Simulation summary

crystal & space group & system & method & density of electronic states g(E) within roughly 0.4 eV on either side of the Fermi level [states/eV per atom] & spin polarisation near the Fermi level [%] & total spin magnetic moment of the cell [Bohr magnetons] & largest on-site spin moment [Bohr magnetons] \\
\hline
VRuCoNi & #47 & Ag-on-Ru substitution, 12.5% Ag doping & DFT (PBEsol) & 0.928 & -4.98 & 3.791 & 0.534 \\